We ran AM05 on Y2Pd12BiSb (I4/mmm) (remark: doubtful: it includes the strain energy of another functional's geometry) and found that its ΔE_mix vs. P4/mmm YPd6Sb and P4/mmm YPd6Bi is 0.320 meV/atom.